{"compound": "AuGaNi2", "space_group": "P4/mmm", "system": "lead-for-gallium substitution, 1 in every 8 substituted", "method": "GGA-PBEsol", "substitutional energy [eV]": 1.65}
{"compound": "Mo3V4", "space_group": "R-3m", "system": "manganese-for-vanadium substitution (site 1 of 2), 1 in every 16 substituted", "method": "DFT-LDA", "near-Fermi-level density of states (DOS, window half-width ≈ 0.4 eV) [states/eV per atom]": 0.819}
{"compound": "CdCsInP2", "space_group": "C2/m", "system": "selenium-for-phosphorus substitution (3-fold site), 1 in every 12 substituted", "method": "BEEF-vdW", "remark": "doubtful: it includes the strain energy of another functional's geometry", "substitutional energy [eV]": -0.84}
{"compound": "InPd2Ti(110) surface", "space_group": "Fm-3m", "system": "film thickness 9.0 Å", "method": "PET-OMat-S (machine-learned potential)", "surface energy σ [J m⁻²]": 1.18}